GdAgSi (P-62m, no. 189), substitutional Hf impurity at the Gd site (HfGd), on 1 of 9 sublattice sites
functional: PBEsol
lattice parameter along the a axis: 6.935 Å
unit cell dimension c: 4.171 Å
average distance from the dopant site to its 15 nearest neighbors: 3.186 Å
lattice volume change on a per-atom basis: -1.957 %

CaPd$_2$GeSi (I4mm, no. 107), (1 0 0) slab, 6.3 Å thick film
functional: HSEsol+SOC
theoretical bandgap energy: 0.00 eV

V$_5$Au (Cmmm, no. 65), neutral antisite vanadium on the Au sublattice, cell size N$_{atoms}$ = 24
functional: r²SCAN+D3(BJ)-ATM
electronic DOS in a window of about ±0.4 eV centered on the Fermi energy: 1.009 states/eV per atom

Fe7Ni (R-3m), neutral Ni vacancy, 32-atom cell
functional: r2SCAN
electronic DOS in a window of about ±0.4 eV centered on the Fermi energy: 0.594 states/eV per atom
spin polarisation of the electronic states near the Fermi level: -48.70 %
net spin magnetization integrated over the cell: 76.25 μ_B
largest single-site spin moment (m$_{max}$): 2.848 μ_B

NbVSi (Pnma, no. 62), (0 0 1) slab, 11.8 Å thick film
functional: HSEsol
electron work function: 4.17 eV

Rh$_7$Al (Fm-3m, no. 225)
functional: LDA
electronic DOS in a window of about ±0.4 eV centered on the Fermi energy: 1.019 states/eV per atom

V$_2$CrMn (Fm-3m, no. 225), (1 1 0) slab, 4.0 Å thick film
functional: r2SCAN
mean nearest-neighbor separation: 2.309 Å
slab thickness between the outermost nuclei: 1.913 Å
minimum distance between any two atoms: 2.293 Å

Ni4Zn, (110) film, about 12 Å thick ({210} on the underlying cubic axes), with Co for the outermost Ni
functional: PBEsol+DMFT
max. long-lived d moment (PM state): 1.709 μ_B
largest instantaneous d-electron local moment: 1.873 μ_B